compound & case & theory & remark & result \\
\hline
SnS-type SiGeSeTe monolayer with Si and Se on top and Ge and Te on the bottom & energy-minimized from a polar starting model & DFT-LDA & not checked against measurements; the polarization's branch is taken from another method; another form is lower than the polar one & in-plane component of the 2D polarization 367 pC/m; cation effective charge over the full polar displacement 6.2 e \\
Ge-substituted InSb (F-43m, 1.56% Ge occupancy on the Sb site, 2.3×10²⁰ cm⁻³) & ordered neutral dopants, r2SCAN+rVV10 lattice parameters of the pristine host, spin-orbit coupling neglected & LAK on r2SCAN geometries & the same calculation in HSE06 missed its lab check & Burstein–Moss shift of the undoped host at the same hole concentration in the rigid-band approximation 0.270 eV; optical mass m$_{opt}$ of the pristine host in the rigid-band approximation (RBA) at equivalent hole doping 0.371 m₀; unscreened Drude plasma frequency of the pure host with equivalent rigid-band hole doping 0.916 eV \\